Computed values

At the r2SCAN level, ZrFe4Sn [F-43m] shows an occupation n_4d per Zr atom of 3.3, a mean energy of the filled zirconium 4d states measured from the Fermi level of -2.23 eV, an occupation n_3d per Fe atom of 6.7, a mean energy of the filled iron 3d states measured from the Fermi level of -2.45 eV, an occupation n_5s per Sn atom of 1.4 and a mean energy of the filled tin 5s states measured from the Fermi level of -8.28 eV.
At the r2SCAN+rVV10 level, C11H11ClN2O3 [P-1] shows an occupation n_2p per N atom of 3.5, a band center ε_2p − E$_{VBM}$ of occupied N states of -4.10 eV, an occupation n_3p per Cl atom of 5.1 and a band center ε_3p − E$_{VBM}$ of occupied Cl states of -3.20 eV.
At the r2SCAN level, CaLa2Pt [R3m] shows a width of the hyperbolic frequency range of 0.00 eV and a mean interband ε″ (800–2500 nm) of 37.
According to r2SCAN, LuIn(BO$_{3}$)$_{2}$ [R-3] has a principal EFG component V$_{zz}$ at the O site of -6.75 ×10²¹ V/m², an O quadrupolar asymmetry parameter η$_{Q}$ of 0.73, a modulus of the oxygen nuclear quadrupole coupling e²Qq/h of 4.18 MHz and a frequency of the uppermost O NQR line of 1.16 MHz.
At the r2SCAN level, Rb$_{5}$NpO$_{6}$ (rubidium neptunium oxide) [C2/m] shows a distance to the convex hull of 0.0 meV per atom, an E$_{coh}$ per atom of 4.26 eV/atom, a density of 5.14 g/cm³ and a formation energy E$_{f}$ calculated with spin–orbit coupling (SOC) of -2.196 eV/atom.
At the r2SCAN level, Ni2RuIrAl4 [R-3m] shows an electronic DOS at the Fermi energy of 0.48 per eV per atom.
At the r2SCAN level, GdTa$_{3}$O$_{9}$ (gadolinium tantalum oxide) [P2$_{1}$/m] shows a K$_{0}$ of 148 GPa.
According to r2SCAN, P21/c clinopyroxene LiScSi$_{2}$O$_{6}$ has a principal EFG component V$_{zz}$ at the Li site of -0.165 ×10²¹ V/m², a Li quadrupolar asymmetry parameter η$_{Q}$ of 0.16, a modulus of the lithium nuclear quadrupole coupling e²Qq/h of 0.159 MHz, a frequency of the uppermost Li NQR line of 0.080 MHz, a principal EFG component V$_{zz}$ at the Sc site of -1.15 ×10²¹ V/m² and a Sc quadrupolar asymmetry parameter η$_{Q}$ of 0.88.